First-principles data

Sc2In3 (P4/m), (100) slab, film thickness 3.5 Å; r2SCAN; ⟨dNN⟩ 2.967 Å; height difference between the highest and lowest nuclei in the film 2.681 Å; shortest interatomic distance 2.949 Å